DFT results

Calculations on Y2Ag (P-62m) with PBEsol yield a density of states within about 0.2 eV of the Fermi energy of 0.805 states/eV per atom.